Crystal; Space group; Case; Theory; Remark; Result
CuNi2Ti; #139; -; PBEsol; -; formation energy -0.37 eV per atom
TaIrSi; F-43m; -0.75% biaxial strain in the (001) plane; r2SCAN; without LO-TO splitting; highest zone-center phonon frequency 295 cm⁻¹